Computed values

[r2SCAN meta-GGA] tetragonal CoIr (#123): volume-normalized absorption cross section of a small nanosphere in water (400–700 nm) = 7.8 μm²/μm³, volume-normalized absorption cross section of a small nanosphere in water (700–1350 nm) = 2.0 μm²/μm³
[r2SCAN + spin-orbit coupling] Ag3PdF7 (Cm): valence-band spin splitting Δ_v = 7 meV, SOC-induced conduction-band spin splitting = 0.00 meV, spin-splitting coefficient α_CB = 0.06 eV Å
[r2SCAN meta-GGA] tetragonal Sr₂Pt₃AlGe₄ (#115): shortest Pt–Ge bond length = 2.51 Å, shortest Al–Ge bond length = 2.62 Å, shortest Sr–Ge bond length = 3.29 Å
[r2SCAN meta-GGA] Ca5Bi3O12 (P-62m): Ca 3d partial density of states at the Fermi level per eV per Ca atom = 0.013, Bi 6s partial density of states at the Fermi level per eV per Bi atom = 0.24, Bi 6p partial density of states at the Fermi level per eV per Bi atom = 0.007, O 2p partial density of states at the Fermi level per eV per O atom = 0.14
[r2SCAN meta-GGA] UCo2Ge2 (I4/mmm): number of electrons in occupied 6d states per U atom = 2.8, occupied U 6d band center relative to the Fermi level = -3.08 eV, number of electrons in occupied 5f states per U atom = 2.9, occupied U 5f band center relative to the Fermi level = -0.81 eV, number of electrons in occupied 3d states per Co atom = 7.9, occupied Co 3d band center relative to the Fermi level = -2.05 eV
[r2SCAN meta-GGA] tetragonal Nb₁₄MoAl (#123): mean atomic volume = 17.7 Å^3/atom
[r2SCAN meta-GGA] tetragonal WPt₉In₂ (#123): bulk modulus K = 235 GPa
[r2SCAN+U] monoclinic Sr₂Co₂O₅ (#6): average Bader charge of Sr = 1.61 e, average Bader charge of Co = 1.53 e, average Bader charge of O = -1.26 e